Crystal	Symmetry	Case	Method	Remark	Result
Co1 Ir1(112̄0)	P6̄m2, no. 187	5.3 Å slab	r2SCAN+rVV10	-	electronic DOS in a window of about ±0.2 eV centered on the Fermi energy 1.080 states/eV per atom; spin polarisation of the electronic states near the Fermi level -28.71 %; maximum site-projected spin moment 2.204 μ_B
Ga5 Mn2	P4/mbm, no. 127	substitutional Ti impurity at the Mn site, 1 of 12 replaced	DFT (PBEsol)	-	substitution energy E_sub -0.7 eV
Cd3 Hg2 Se1 Te4(112̄0)	R3m, no. 160	6.8 Å slab	DFT (PBEsol)	-	EA 4.0 eV
Fe6 Ni2 Pd1 Pt1(110)	P4mm, no. 99	7.5 Å slab	BEEF-vdW	-	electronic DOS in a window of about ±0.2 eV centered on the Fermi energy 0.939 states/eV per atom; spin polarisation of the electronic states near the Fermi level -62.16 %; maximum site-projected spin moment 3.055 μ_B
Ge1 Pd5 Pt1 Si2	Amm2, no. 38	-	DFT (PBEsol)	-	E_form -0.7 eV/atom
Ga1 Rh1 Y1	Pnma, no. 62	substitutional In impurity at the Ga site, 1 of 8 replaced	MVS	-	electronic DOS in a window of about ±0.4 eV centered on the Fermi energy 0.550 states/eV per atom
Ni3 Pd1 Sc4(101̄0)	R3̄m, no. 166	3.9 Å slab	HSEsol	-	E_vac − E_F 2.9 eV
Mo3 S5 Se3 Ti1	P3m1, no. 156	substitutional Te impurity at the Se site (site 3 of 3), 1 of 9 replaced	MS-B86bl	doubtful: it includes the strain energy of another functional's geometry	substitution energy E_sub 0.6 eV
Al2 Mg1 Pd1 Pt2 Zr3	Amm2, no. 38	-	optPBE-vdW	-	electronic DOS in a window of about ±0.2 eV centered on the Fermi energy 0.563 states/eV per atom
IrGe4	P3121	As substituting for Ge (site 2 of 3), 1 in 24	DFT (PBEsol)	-	electronic DOS in a window of about ±0.4 eV centered on the Fermi energy 0.230 states/eV per atom
V7 W6	R3̄m, no. 166	-	r2SCAN meta-GGA	-	electronic DOS in a window of about ±0.4 eV centered on the Fermi energy 0.785 states/eV per atom
Os1 Sb1 Te1	P2₁/c, no. 14	-	r2SCAN meta-GGA	-	E_form -0.1 eV/atom